Simulation summary

Crystal, Space group, Functional, Remark, Highest phonon wavenumber at q = 0 (without LO–TO splitting) [1/cm]
PrNdW2N6, R3, r2SCANh, without LO-TO splitting, 1008